Simulation summary

Calculations on NO adsorbed on Ir(111) precovered with 1.9 hfac per nm² (1.61 nm² cell, hfac: hexafluoroacetylacetonate) with rev-vdW-DF2 yield a smallest bond length between N of the adsorbate and Ir of the surface of 2.07 Å and a N–O bond length in the adsorbate of 1.21 Å.